With r²SCAN+U, we obtain for Li7Co3O10 [P-1] a magnetic moment of 0.0 μB per atom.

Calculations on rhombohedral Na4Hg3Ga [R-3m] with r2SCAN yield a magnetic moment of 0.0 μB per atom.

Calculations on Cs4CoO2I2 [Immm] with r²SCAN+rVV10 yield a magnetic moment of 0.0 μB per atom.

With r2SCAN, we obtain for monoclinic Co2GeSi [P21] a magnetic moment of 0.0 μB per atom.